{"formula": "ordered Nb0.5Ta0.5O2", "sg": "Cm", "xc": "PBE+D3(BJ)", "mean atomic volume [Å^3/atom]": 12.4}